r2SCAN+rVV10 predicts that cubic titanium diselenide (space group Fd-3m) has a K0 of 50 GPa.

r2SCAN+rVV10 predicts that orthorhombic TaNbW intermetallic (space group Fmm2) has a volume per atom of 17.1 A^3/atom.

r2SCAN+rVV10 gives monoclinic MgGa2H2F6 (space group C2/m) an E_form of -2.38 eV atom⁻¹.

r2SCAN predicts that cubic yttrium thallium carbide (Y6Tl2C) (space group Fm-3m) (remark: the magnetic order is undecided) has a maximum on-site magnetic moment of 0.07 μB, a μ0M of 0.06 T, a Fermi-level spin polarization magnitude of 2 % and an energy gain of the FM state over the most stable alternative spin configuration of 4 meV per magnetic atom.